Simulation summary

When orthorhombic Hf<sub>2</sub>CuGe<sub>4</sub> (Cmcm, No. 63) (r2SCAN cell and atomic positions, with b > a > c) is calculated with GGA-PBEsol, the ballistic-limit conductance per cross-sectional area, current crossing the (111) plane is 0.357 ×10¹⁵ S/m².
We ran r2SCAN+rVV10 on SiH3(NMe2) adsorbed on Ir(111), with a quarter layer of O in fcc hollows (2×2) (molecular adsorbate, areal density 0.98 nm⁻²) (remark: not checked against measurements; at best metastable, as a reacted form is lower in r2SCAN+rVV10) and found that its adsorption energy E<sub>ads</sub> (negative = exothermic) is -1.43 eV.
When the Σ7 (41-50) twin boundary in WC-type WC is calculated with LAK + Landauer transport (remark: the same calculation in r2SCAN missed its lab check on pure metals' clean boundaries), the areal resistance is 11.8 fΩ m², the mean probability of electron backscattering at the interface is 70.6 % and the areal Landauer conductance is 0.05956 ×10¹⁵ S/m².
We ran r2SCAN+rVV10 on the layered Ruddlesden-Popper perovskite Sr<sub>3</sub>Sn<sub>2</sub>O<sub>7</sub> (Cmc2_1, fully optimized at zero pressure, axes referred to the Ruddlesden-Popper aristotype, a ≤ b) and found that its unit cell parameter a is 4.047 Å, its lattice constant b is 4.047 Å, its lattice constant c is 20.658 Å and its volume per f.u. is 169.18 Å³.
We ran optB88-vdW//rev-vdW-DF2 on the reaction CF2* → CF* + F* on Rh(211) (remark: the same calculation in rev-vdW-DF2 missed its lab check) and found that its activation energy (E<sub>a</sub>) relative to the adsorbed reactant state is 0.61 eV.
When 1-hexene adsorbed on clean (110) surface of molybdenum (A = 1.12 nm², P = 10 Pa) is calculated with transition-state theory on rev-vdW-DF2//r2SCAN+rVV10 (remark: this method missed its lab check on desorption), the log10 θ<sub>eq</sub> of the intact molecule at 250 °C, neglecting reactions is 0.0.
When the reaction SiH3CH3(g) → SiH3* + CH3* (dissociative adsorption) at the two atoms of one dimer (bare Si and bare Si) on Si(001)-(2×1):H surface, apart from the reacting sites (surface cell area 2.36 nm²) is calculated with rev-vdW-DF2//r2SCAN+rVV10 (remark: not checked against measurements), the adsorption energy prior to reaction, negative for binding is -0.46 eV and the reaction energy from separated reactants to product is -2.18 eV.
When an O atom (of a hydroxyl; neighbours Zn at 1.91 Å (which has 5 O), In at 2.10 Å (5 O); H at 0.981 Å; 0.98 Å from the defect) at interstitial H (charge -1; as a hydroxyl; nearest metals Zn at 2.4 Å, In at 2.7 Å, Ga at 2.7 Å, Zn at 2.7 Å and In at 2.8 Å) in amorphous mixed oxide of indium, gallium and zinc in the atomic proportions 1:3:2 is calculated with r²SCAN (remark: such values missed their lab check; a learned potential made the glass; metals trap two of the electrons, and in HSE06 such forms are almost never as stable as charge +1; includes a lasting rearrangement of the glass; the sign means little, as η is near 1), the ¹⁷O C_Q is 5.75 MHz and the quadrupolar asymmetry parameter η<sub>Q</sub> is 0.90.
We ran LAK on r2SCAN geometries on an H atom (neighbours In at 1.69 Å (which has 4 O); nearest O at 2.55 and 2.58 Å) at an O vacancy holding two H (charge 0; as two H on metals; the missing O was bonded to 2 In and 2 Zn; nearest metals In at 2.0 Å, Zn at 2.2 Å, In at 2.3 Å, Zn at 2.5 Å and Zn at 3.5 Å) in underdense amorphous InGaZnO<sub>4</sub> of density 5.53 g/cm³ (remark: such values missed their lab check, which had only other elements; a learned potential made the glass) and found that its ²H NMR quadrupolar coupling parameter C_Q is 0.069 MHz and its quadrupolar asymmetry parameter η<sub>Q</sub> is 0.03.
We ran r²SCAN on a rhenium-for-silicon substitution in sinoite (Si<sub>2</sub>ON<sub>2</sub>) and found that its Bader charge on Re for defect charge state q = +2 is 2.41 e, its Bader charge on Re for defect charge state q = +1 is 2.19 e, its Bader charge on Re for defect charge state q = 0 is 1.85 e, its Bader charge on Re for defect charge state q = -2 is 1.47 e, its Bader charge on Re for defect charge state q = -3 is 0.95 e and its Bader charge on Re for defect charge state q = -4 is 0.72 e.
When the reaction Ru(C6H6)(chd)* → Ru(cyclo[CH2CHCHCHCHCH])(C6H6)* + H* on Ru(0001) precovered with 7.5 O per nm² (1.59 nm² cell, chd: 1,3-cyclohexadiene) is calculated with harmonic transition-state theory on r2SCAN+rVV10//rev-vdW-DF2 (remark: the same calculation in rev-vdW-DF2 missed its lab check on clean surfaces' barriers; any barrier to entering the layer is left out; may be too fast, as any rise to the separated fragments isn't counted), the log10 of the probability of reaction per impinging gas molecule at 300 °C, provided the layer does not block it is -0.7.
When anatase TiO<sub>2</sub> co-doped with 1 Dy on Ti and 1 F on O sites per 8 formula units (most stable configuration found, fully relaxed cell, monoclinic Cm, parent anatase axes with a ≤ b, monodomain, constant strain, T = 0 K) is calculated with r2SCAN+rVV10 with PBEsol's Born charges and ε∞ (remark: this method missed its lab check; the anatase cell is probably only metastable; the cell is polar, so this may be a frozen ferroelectric's response), the effective dielectric constant along the b axis over a ±1 MV/cm field range is 113, the P<sub>ind</sub> along b at 1 MV/cm is 9.92 μC/cm² and the energy stored per unit volume in a 1 MV/cm field parallel to b is 4.03 J/cm³.
We ran ωB97M-V//ωB97X-D3(BJ) on the gas-phase dissociative electron attachment e⁻ + WH → W + H⁻ (remark: not checked against measurements; a ground state's spin is unsure) and found that its thermochemical onset at 0 K is 2.11 eV.
We ran r2SCAN on r2SCAN+rVV10 geometries on the reaction Si-C + NH3 → Si-NH2 + H-C of one molecule with one Si-C bond in amorphous SiOCN with 11 at.% H (Si<sub>40</sub>O<sub>40</sub>N<sub>18</sub>C<sub>10</sub>H<sub>14</sub> model) (for one representative 1.84 Å Si–C bond, attacked Si coordinated by 1 O and 3 C, leaving C by 2 H and 2 Si, at 105°, 109° and 114° to the breaking bond) (remark: the same calculation in r2SCAN+rVV10 missed its lab check on reaction energies; the glass is a bond-switching model) and found that its Δ<sub>r</sub>E relative to the infinitely separated molecule and glass, negative if exoergic is 0.74 eV.
We ran HSE06 (partly with r2SCAN force constants) + T-matrix and Boltzmann transport on a phosphorus-for-gallium substitution in GaN (1×10²⁰ cm⁻³ of defects in the +2 charge state, neglecting phonon-carrier scattering) (remark: the same calculation in r2SCAN missed its lab check on dopants that give free carriers) and found that its average defect scattering rate of 1 THz phonons from mass contrast alone is 0.013 ns⁻¹, its average defect scattering rate of 1.5 THz phonons from mass contrast alone is 0.065 ns⁻¹, its average defect scattering rate of 2 THz phonons from mass contrast alone is 0.20 ns⁻¹, its average defect scattering rate of 3 THz phonons from mass contrast alone is 1.0 ns⁻¹, its average defect scattering rate of 4 THz phonons from mass contrast alone is 3.7 ns⁻¹ and its average defect scattering rate of 6 THz phonons from mass contrast alone is 30 ns⁻¹.
When the gas-phase dissociation SnH3(OMe)⁻ → SnH2(OMe) + H⁻ is calculated with ωB97M-V//ωB97X-D3(BJ) (remark: not checked against measurements; the ion is at best metastable), the dissociation energy (T = 0 K) is 2.36 eV.